Calculated properties

DD-PBE0 on HSE06 geometries predicts that the magnesium-germanium pair (Mg(Ga)–Ge(Ga)) in beta-Ga2O3 (charge +1, spin 1/2, on the Ga site with 4 O at a mean 1.84 Å and the Ga site with 6 O at a mean 2.00 Å, about C1 symmetry, nucleus: Ga with 4 O at 1.82 to 1.91 Å, 3.25 Å from the atom with the most spin) (remark: the sign means little, as η is near 1) has a C_Q(⁶⁹Ga) of 25.7 MHz. PBEsol on HSE06 geometries predicts that Mn on Ga's site next to P on N's site in wurtzite GaN (P63mc) (charge 0, spin 2, about C3v symmetry, nucleus: Ga with 4 N at 1.94 to 2.01 Å, 4.65 Å from the atom with the most spin) has a C_Q(⁶⁹Ga) of 12.0 MHz and a spin-up minus spin-down electron count in the atom's Voronoi cell of 0.001 electrons.